Simulation summary

formula  functional  remark  log10 k_fwd (s⁻¹) at 200 °C  log10 k_fwd (s⁻¹) at 300 °C  log10 k_fwd (s⁻¹) at 400 °C
the reaction CH2F2* → CHF2* + H* on Ir(211)  harmonic transition-state theory on RPBE//rev-vdW-DF2  the reactant is unbound in this method, so this means little  8.0  8.7  9.1